DFT results

HSE12s predicts that Rb2PdO2 (Immm) has a calculated minimum direct band gap of 3.752 eV. HISS+SOC predicts that Nb10CuRh (C2/m) (remark: doubtful: the cell and its end members may not have kept one structure) has an E_mix (ref. Nb5Rh and Nb5Cu, both Cmmm) of 1.455 meV per atom. r²SCAN+SOC gives Sc2Pt3CuSi4 (P-4m2) a mean density of states in a window of roughly ±0.4 eV centred on E_F of 0.422 states/eV per atom. PBEsol gives CsH2AsO4 (Fdd2) a calculated widest gap in the density of states around E_F of 4.234 eV and a calculated occupied-unoccupied gap of 4.234 eV. PET-MAD-S 1.6 (machine-learned potential) predicts that a neutral Si vacancy (6-fold site) in Sr10Si10O (C2/m) (42-atom cell, from the pure elements) has an E_f of 1.49 eV. PET-OMAD-S (machine-learned potential) predicts that AgCu9 (P4/mmm) has a single-crystal elastic constant C44 of 81.20 GPa, a Hill-averaged Poisson ratio of 0.353, an aggregate compressional wave velocity V_P of 4.717 km s⁻¹, a transverse wave speed c_T in a polycrystalline solid of 2.248 km s⁻¹ and a Debye temperature (elastic) of 329.7 K. HSE06 predicts that neutral interstitial N (N_i) in ScHf3N2 (P-3m1) (36-atom supercell, elemental reference states) (remark: doubtful: it includes the strain energy of another functional's geometry) has an E_f of -3.69 eV. LDA predicts that Cu at the Zr position (CuZr) in AlB2-type ZrB2 (with 12.5% copper) has a mean density of states in a window of roughly ±0.4 eV centred on E_F of 0.174 states/eV per atom.